First-principles data

optPBE-vdW gives Cd substituting for Cu in delafossite ScCuO2 (space group R-3m) (1 of 7 replaced) (remark: doubtful) a total spin magnetic moment of the cell of 0.480 μ_B and a max. atomic spin moment ms of 0.093 μ_B.

WC predicts that the (010) facet of Al2O3 (space group P21/c) (t_film = 6.0 Å) has a valence band maximum below the vacuum level of 7.56 eV.